Calculated properties

Ti₅NiBSi₂ (space group #38), ε_biax = -1% in the (001) plane by LDA → density of electronic states g(E) within roughly 0.2 eV on either side of the Fermi level 0.950 states/eV per atom
AlP (space group #187) by SCAN → density of electronic states g(E) within roughly 0.2 eV on either side of the Fermi level 0.269 states/eV per atom, average v_F 12.51 10⁵ m/s, E − E_WZ 593.1 meV per atom
Ru7Co (space group P4/mmm), +1.6% uniaxial strain along [001], other dimensions held by r2SCAN → density of electronic states g(E) within roughly 0.2 eV on either side of the Fermi level 1.115 states/eV per atom, energy relative to the unstrained structure 5.211 meV per atom, σ (uniaxial, tension positive) 7.768 GPa
SnGeS₂Te₂ (space group #6) by PBE+D3 (remark: doubtful: this method may have relaxed the cell to another structure than the given one) → density of electronic states g(E) within roughly 0.2 eV on either side of the Fermi level 0.252 states/eV per atom
SnSTe (space group P63mc) by LDA → density of electronic states g(E) within roughly 0.2 eV on either side of the Fermi level 0.616 states/eV per atom
rock-salt InAs (space group Fm-3m) by PBEsol+D3(BJ)+SOC → density of electronic states g(E) within roughly 0.2 eV on either side of the Fermi level 0.556 states/eV per atom, average v_F 8.342 10⁵ m/s
Ga₂NP (space group #156) by PBE → density of electronic states g(E) within roughly 0.2 eV on either side of the Fermi level 0.083 states/eV per atom, polycrystalline shear modulus in the Voigt-Reuss-Hill approximation 54.40 GPa, modulus of elasticity (Hill average) 138.3 GPa, elastic stiffness coefficient c11 165.1 GPa, elastic stiffness coefficient c12 71.70 GPa, elastic stiffness coefficient c13 50.87 GPa
MgCu₂ (space group #191) by r2SCAN (remark: doubtful) → density of electronic states g(E) within roughly 0.2 eV on either side of the Fermi level 0.375 states/eV per atom, average v_F 9.072 10⁵ m/s
In₃Au (space group #225), with the lattice vectors of In₃Ga by MS2 → density of electronic states g(E) within roughly 0.2 eV on either side of the Fermi level 0.413 states/eV per atom
TiTaNbMo₃ (space group #35), +2.25% shear deformation between [001] and [010] by PBEsol → density of electronic states g(E) within roughly 0.2 eV on either side of the Fermi level 0.962 states/eV per atom
Sr₂WO₄ (space group #139), pressurized to 6 GPa by PBE → density of electronic states g(E) within roughly 0.2 eV on either side of the Fermi level 0.315 states/eV per atom
NbW₂Mo (space group #47) by LAK → density of electronic states g(E) within roughly 0.2 eV on either side of the Fermi level 0.377 states/eV per atom, average v_F 7.919 10⁵ m/s
PtPd2 (space group P-3m1) by AM05 → density of electronic states g(E) within roughly 0.2 eV on either side of the Fermi level 1.915 states/eV per atom, average v_F 3.113 10⁵ m/s
Nb₃CoPd₂Ge₃ (space group #38) by PBE → density of electronic states g(E) within roughly 0.2 eV on either side of the Fermi level 0.803 states/eV per atom
RuNiAl₂ (space group #225) by MS2 → density of electronic states g(E) within roughly 0.2 eV on either side of the Fermi level 0.379 states/eV per atom, average v_F 4.121 10⁵ m/s
GeMo₂SnTe₆ (space group #146) by r2SCAN → density of electronic states g(E) within roughly 0.2 eV on either side of the Fermi level 0.395 states/eV per atom, electron spin polarization in an energy window around E_F 64.05 %, maximum atom-resolved spin moment 2.225 μB
VNbSe₄, 2D sheet, with the lattice vectors of VNbS₄ by LDA → density of electronic states g(E) within roughly 0.2 eV on either side of the Fermi level 1.064 states/eV per atom
InB₄As₅ (space group #160) by r2SCAN → density of electronic states g(E) within roughly 0.2 eV on either side of the Fermi level 0.205 states/eV per atom
Pd₂NiGa (space group #25) by PBE → density of electronic states g(E) within roughly 0.2 eV on either side of the Fermi level 0.717 states/eV per atom, average v_F 2.805 10⁵ m/s
TiVMoN3 (space group P3m1), at 4 GPa by PBEsol → density of electronic states g(E) within roughly 0.2 eV on either side of the Fermi level 0.495 states/eV per atom
CaHgBi (space group P-62m) by PBE → density of electronic states g(E) within roughly 0.2 eV on either side of the Fermi level 0.350 states/eV per atom
GdTiO₂S (space group #123) by r²SCAN+rVV10 (remark: doubtful) → density of electronic states g(E) within roughly 0.2 eV on either side of the Fermi level 0.561 states/eV per atom, electron spin polarization in an energy window around E_F -48.39 %
In3Te2S (space group I4/mmm), at 6 GPa by SCAN → density of electronic states g(E) within roughly 0.2 eV on either side of the Fermi level 0.377 states/eV per atom
rock salt VC by LDA → density of electronic states g(E) within roughly 0.2 eV on either side of the Fermi level 0.568 states/eV per atom, average v_F 4.650 10⁵ m/s